## cubic TiOsIrGa (F-43m, #216)
r2SCAN results
formation energy per atom: -0.73 eV per atom

## monoclinic NaLaGeSe4 (P2_1, #4)
r2SCAN results
formation energy per atom: -1.30 eV per atom

## PrHoO2Te (I4mm)
r2SCAN results
formation energy per atom: -3.20 eV per atom

## rhombohedral Zr2Tc3Co (R-3m, #166)
r2SCAN results
formation energy per atom: -0.33 eV per atom

## orthorhombic mercury(II) bromide iodide (HgIBr) (Pmmn, #59)
r²SCAN+rVV10 results
formation energy per atom: -0.41 eV per atom

## ZrGe (Cmcm)
r2SCAN results
formation energy per atom: -0.87 eV per atom

## tetragonal strontium hydride chloride (SrHCl) (P4/nmm, #129)
r²SCAN+rVV10 results
formation energy per atom: -1.88 eV per atom

## ε-zirconium dihydride (I4/mmm, #139)
r2SCAN results
formation energy per atom: -0.63 eV per atom
measured: formation enthalpy -40.4 kcal/mol, or -0.584 eV/atom (single crystal, 298.15 K)

## rhombohedral Sc3CuC (R-3c, #167)
r²SCAN+rVV10 results
formation energy per atom: -0.41 eV per atom

## cubic NaCaAu4 (F-43m, #216)
r2SCAN results
formation energy per atom: -0.55 eV per atom

## TlSnF3 (Cc)
r²SCAN+rVV10 results
formation energy per atom: -2.26 eV per atom

## cubic Cs2Nb3TcO12 (P2_13, #198)
r2SCAN results
formation energy per atom: -2.49 eV per atom

## rhombohedral K4LiBi2 (R-3m, #166)
PBE results
formation energy per atom: -0.36 eV per atom

## tetragonal LaTeCl (P4/nmm, #129)
HSE06+D3 results
formation energy per atom: -2.33 eV per atom

## rhombohedral Li2MgZnN2 (R3m, #160)
r²SCAN+rVV10 results
formation energy per atom: -0.62 eV per atom

## NaAlGe (P4/nmm)
r2SCAN results
formation energy per atom: -0.26 eV per atom

## tetragonal BaLa2SiN4 (I-42d, #122)
r2SCAN results
formation energy per atom: -1.27 eV per atom

## hexagonal Hf2SnB2 (P-6m2, #187)
r2SCAN results
formation energy per atom: -0.80 eV per atom

## YCuS2 (P3m1)
r2SCAN results
formation energy per atom: -1.60 eV per atom

## hexagonal Li5BeGeSi (P-6m2, #187)
r2SCAN results
formation energy per atom: -0.22 eV per atom

## tetragonal LaBe2Ga2 (I4/mmm, #139)
PBEsol results
formation energy per atom: -0.37 eV per atom

## K3NaS3Cl2 (Pmn21)
r²SCAN+rVV10 results
formation energy per atom: -1.46 eV per atom

## trigonal LiCo2AuO4 (P-3m1, #164)
r²SCAN+U results
formation energy per atom: -1.28 eV per atom

## Al3VO7 (R3)
r2SCAN results
formation energy per atom: -3.00 eV per atom